Calculated properties

| Crystal | Space group | System | Functional | Remark | Result |
|---|---|---|---|---|---|
| TiNi martensite | - | ε_biaxial = -1.5%, strain plane (010) | DFT (LDA) | - | DOS near E_F (about ±0.4 eV) 0.937 states/eV per atom |
| C15 Ni2Hf | Fd-3m, no. 227 | - | rSCAN | - | DOS near E_F (about ±0.4 eV) 0.669 states/eV per atom |
| MoTaS4 | P-6m2, no. 187 | P dopant on a S site (next to 3 Mo), 1 of 36 replaced | DFT-r2SCAN | - | DOS near E_F (about ±0.4 eV) 0.365 states/eV per atom |
| CuAl5Ir | P-6m2, no. 187 | Au dopant on an Al site (site 6 of 6), with 3.33% gold | DFT-PBEsol | - | DOS near E_F (about ±0.4 eV) 0.374 states/eV per atom |
| face-centered cubic palladium | - | neutral N interstitial defect, supercell size: 27 atoms | RPBE | doubtful | DOS near E_F (about ±0.4 eV) 1.365 states/eV per atom |
| ZrMoWN3 | Cmc21 | - | DFT (LDA) | - | DOS near E_F (about ±0.4 eV) 0.303 states/eV per atom |
| Ni2Pd4Ge3 | Amm2, no. 38 | Li dopant on a Pd site (site 3 of 3), with 12.5% lithium | DFT-PBEsol | - | DOS near E_F (about ±0.4 eV) 0.231 states/eV per atom |
| Nb2Ta3C5 | C2/m, no. 12 | neutral Nb monovacancy, supercell size: 30 atoms | DFT-r2SCAN | - | DOS near E_F (about ±0.4 eV) 0.254 states/eV per atom |
| Pt3SnS2Se6 | P3m1, no. 156 | neutral Pt monovacancy (site 1 of 3), supercell size: 36 atoms | r2SCAN+D3(BJ)-ATM | doubtful | DOS near E_F (about ±0.4 eV) 0.301 states/eV per atom |
| MoReCr2O12 | Pm, no. 6 | - | DFT-PBEsol | doubtful | DOS near E_F (about ±0.4 eV) 0.147 states/eV per atom |
| WMoN2 | P3m1 | neutral N vacancy (site 3 of 4), 32-atom cell | DFT-r2SCAN | - | DOS near E_F (about ±0.4 eV) 0.385 states/eV per atom |
| TlLiGe | P63mc, no. 186 | Sn dopant on a Tl site, with 25% tin | DFT-PBEsol | - | DOS near E_F (about ±0.4 eV) 0.286 states/eV per atom |
| dinickel germanide | Pnma, no. 62 | - | DFT-PBEsol | - | DOS near E_F (about ±0.4 eV) 0.467 states/eV per atom |
| Nb3TaS4Se4 | P3m1, no. 156 | vanadium dopant on a Nb site (site 2 of 3), 1 of 9 replaced | optB88-vdW | doubtful | DOS near E_F (about ±0.4 eV) 0.678 states/eV per atom; degree of spin polarisation around E_F -1.35 % |
| AlGaNAs | P3m1, no. 156 | neutral Al monovacancy (next to 1 N), supercell size: 32 atoms | rev-vdW-DF2 | - | DOS near E_F (about ±0.4 eV) 0.132 states/eV per atom |
| Pd3Pt5Ge4Si4 | Cm | - | DFT-PBE | - | DOS near E_F (about ±0.4 eV) 0.279 states/eV per atom; mixing energy relative to Pd2GeSi and Pt2GeSi in the Pmn21 structure -17.01 meV per atom |